Calculated properties

Cu15Al4 (P4/mmm), (001) in-plane biaxial strain of +4.5%, no out-of-plane cell relaxation by PET-OMat-S (machine-learned potential) → ΔE vs. the undeformed cell 36.91 meV per atom, mean in-plane stress σ_∥ (positive = tensile) 9.299 GPa
MgCdSSe (P3m1), +1.2% biaxial strain in the (10-10) plane by PBE → ΔE vs. the undeformed cell 1.541 meV per atom, mean in-plane stress σ_∥ (positive = tensile) 0.865 GPa
VCuO4 (Imma), under uniaxial strain of +3% in the [001] direction, other dimensions fixed by r2SCAN → ΔE vs. the undeformed cell 1.223 meV per atom, uniaxial stress σ (positive in tension) 1.600 GPa
WAl5 (P6322), -0.8% uniaxial strain parallel to [0001] by PET-MAD-S 1.6 (machine-learned potential) → ΔE vs. the undeformed cell 0.757 meV per atom, uniaxial stress σ (positive in tension) -1.966 GPa
wurtzite zinc monosulfide (P63mc), under +1.2% shear between [11-20] and [1-100] by PET-OMat-S (machine-learned potential) → ΔE vs. the undeformed cell 0.307 meV per atom, shear stress τ 0.408 GPa
zincblende aluminium arsenide, (001) in-plane biaxial strain of +1%, no out-of-plane cell relaxation by CHGNet 0.3.0 (machine-learned potential) → ΔE vs. the undeformed cell 1.845 meV per atom, mean in-plane stress σ_∥ (positive = tensile) 1.300 GPa
HfTi3O8 (C222), +1.5% uniaxial strain parallel to [100] by SevenNet-l3i5 (machine-learned potential) → ΔE vs. the undeformed cell 1.189 meV per atom, uniaxial stress σ (positive in tension) 2.079 GPa
TaWCo6 (P-6m2), -2% (10-10) biaxial strain by EAM (force field) → ΔE vs. the undeformed cell -3.370 meV per atom, mean in-plane stress σ_∥ (positive = tensile) 0.435 GPa